{"formula": "Zn₃NCl₂I", "sg": "Pm, monoclinic", "xc": "DD-r²SCANH", "computed VBM–CBM gap [eV]": 3.3}
{"formula": "CaInAsO", "sg": "P6₃mc, hexagonal", "xc": "SevenNet-0 (machine-learned potential)", "volume [Å3/atom]": 22}
{"formula": "Ga₇P₃As₂Sb₂", "sg": "R3m, rhombohedral", "xc": "PET-OMat-S (machine-learned potential)", "shear modulus (VRH average) [GPa]": 35.86, "E_VRH [GPa]": 89.23, "single-crystal elastic constant C11 [GPa]": 109.4, "single-crystal elastic constant C12 [GPa]": 33.32, "single-crystal elastic constant C13 [GPa]": 28.59, "single-crystal elastic constant C33 [GPa]": 123.3}
{"formula": "Ni2CuAl", "sg": "P4/mmm", "xc": "MS-B86bl", "volume [Å3/atom]": 11}
{"formula": "CuScAl₄O₈", "sg": "R3m, rhombohedral", "xc": "PBEsol", "remark": "doubtful", "ε_s": 11}
{"formula": "ScInAl2N4", "sg": "I-4", "xc": "PBEsol", "remark": "doubtful", "m_h* (harmonic average over directions) [m0]": 1.571}
{"formula": "HfSi", "sg": "P63/mmc", "xc": "PBEsol", "ρ × λ parallel to the c axis [10⁻¹⁶ Ω m²]": 35.00, "relative energy E_rel (reference: Cmcm structure) [meV atom⁻¹]": 766.3}
{"formula": "VMoNbS₆", "sg": "Cm, monoclinic", "case": "-2% isotropic strain within the (001) plane", "xc": "r2SCAN", "density of electronic states g(E) within roughly 0.2 eV on either side of the Fermi level [states/eV per atom]": 0.226}
{"formula": "ZrTa₃Al₂", "sg": "Fmm2, orthorhombic", "case": "same cell size and shape as ZrTa₃Ga₂", "xc": "WC", "computed VBM–CBM gap [eV]": 0.0}
{"formula": "AgCuSi", "sg": "P6̄m2, hexagonal", "xc": "LDA", "remark": "doubtful: it includes the strain energy of another functional's geometry", "formation energy from the elements [eV/atom]": 0.2}
{"formula": "MnAl₂Si", "sg": "P6₃/mmc, hexagonal", "xc": "rMS-RPBEl", "density of electronic states g(E) within roughly 0.2 eV on either side of the Fermi level [states/eV per atom]": 0.440}
{"formula": "Al5Sb3As2", "sg": "Cm", "case": "+1.5% biaxial strain in the (001) plane", "xc": "r2SCAN", "computed VBM–CBM gap [eV]": 1.4}
{"formula": "Sc₂GeTe", "sg": "P6₃/mmc, hexagonal", "case": "uniaxial [112̄0] strain of +3.6%, laterally clamped", "xc": "PBEsol", "wavenumber of the lowest-lying optical phonon at the Brillouin zone centre (negative if imaginary) [cm⁻¹]": 74.23}
{"formula": "InAu₂AsS₄", "sg": "P1, triclinic", "xc": "PBEsol", "remark": "doubtful", "m_h* (harmonic average over directions) [m0]": 0.884}
{"formula": "TaFePtPd", "sg": "I-4m2", "xc": "PBEsol", "volume [Å3/atom]": 14}
{"formula": "diamond (carbon)", "case": "-2.4% isotropic strain within the (110) plane", "experimental value": "unstrained C (diamond, Fd-3m): smallest direct gap = 7.12 eV (natural diamond, onset of direct absorption, optical absorption)", "xc": "HSE06", "computed minimum direct energy gap [eV]": 6.653}
{"formula": "AgGaSnS₄", "sg": "I4̄, tetragonal", "xc": "PET-OMAD-S (machine-learned potential)", "volume [Å3/atom]": 23}
{"formula": "TaAuZn₂", "sg": "Fm3̄m, cubic", "xc": "WC", "volume [Å3/atom]": 15}
{"formula": "GeSi2", "sg": "P3m1", "case": "+1.2% uniaxial strain along [0001]", "xc": "WC", "energy relative to the unstrained structure [meV atom⁻¹]": 1.538, "uniaxial stress (tension positive) [GPa]": 1.973}
{"formula": "Ge13C", "sg": "I-4m2", "case": "+2% biaxial strain in the (001) plane", "xc": "r2SCAN", "lattice parameter a [Å]": 3.983, "cell length c [Å]": 38.21, "density [g/cm^3]": 5.239, "mean nearest-neighbour (NN) spacing [Å]": 2.401, "distance from carbon to the closest atom in its first coordination shell [Å]": 2.235, "longest C bond length in the first coordination shell [Å]": 2.235}
{"formula": "CaCu4Cd", "sg": "F-43m", "xc": "PBEsol+D3(BJ)", "density of electronic states g(E) within roughly 0.2 eV on either side of the Fermi level [states/eV per atom]": 0.584}
{"formula": "CsAuSe₂O₈", "sg": "P1̄, triclinic", "xc": "HSE06+BSE", "lowest direct exciton binding energy [eV]": 2.454, "excitation energy of the lowest-lying bright excitonic state [eV]": 2.792}
{"formula": "Sr2AsI", "sg": "R-3m", "xc": "PBEsol", "remark": "without LO-TO splitting", "highest phonon wavenumber at q = 0 (without LO–TO splitting) [cm⁻¹]": 152}
{"formula": "HfPtPd₂", "sg": "I4/mmm, tetragonal", "xc": "PBEsol", "density of electronic states g(E) within roughly 0.2 eV on either side of the Fermi level [states/eV per atom]": 0.406, "average band velocity magnitude at E_F [10⁵ m/s]": 4.405, "shear modulus (VRH average) [GPa]": 89.85, "E_VRH [GPa]": 236.6, "single-crystal elastic constant C11 [GPa]": 292.8, "single-crystal elastic constant C12 [GPa]": 182.6}
{"formula": "lead(IV) fluoride", "sg": "I4/mmm, tetragonal", "case": "+1% isotropic strain within the (001) plane", "xc": "PET-OMat-S+D3(BJ) (machine-learned potential)", "energy relative to the unstrained structure [meV atom⁻¹]": 1.931, "avg. in-plane stress (+ = tension) [GPa]": 1.966}
{"formula": "MgAl₂SnO₆", "sg": "P3̄m1, trigonal", "xc": "r²SCAN+D3(BJ)", "formation energy from the elements [eV/atom]": -2.7}
{"formula": "Bi₄Te₄SeS", "sg": "P2/m, monoclinic", "xc": "HISS", "computed minimum direct energy gap [eV]": 0.886}
{"formula": "SrMgO₂", "sg": "P4/nmm, tetragonal", "xc": "SevenNet-l3i5 (machine-learned potential)", "remark": "doubtful: the cell is unstable against strain in DFT", "single-crystal elastic constant C11 [GPa]": -598.5, "single-crystal elastic constant C12 [GPa]": 857.5, "single-crystal elastic constant C13 [GPa]": 35.28, "single-crystal elastic constant C33 [GPa]": 170.4, "single-crystal elastic constant C44 [GPa]": 41.56}
{"formula": "CsNaH₂", "sg": "R3m, rhombohedral", "xc": "PBEsol", "formation energy from the elements [eV/atom]": -0.1}
{"formula": "CdAlInO₄", "sg": "Imma, orthorhombic", "xc": "r²SCAN+D3(BJ)", "maximum phonon frequency at Γ (simulation cell) [cm⁻¹]": 679.5}
{"formula": "La₂Co₂AlSi", "sg": "P4mm, tetragonal", "xc": "PET-OMat-S (machine-learned potential)", "volume [Å3/atom]": 21}
{"formula": "MoAu₂Ag", "sg": "P4/mmm, tetragonal", "xc": "MS-B86bl", "density of electronic states g(E) within roughly 0.2 eV on either side of the Fermi level [states/eV per atom]": 0.612, "average band velocity magnitude at E_F [10⁵ m/s]": 4.871}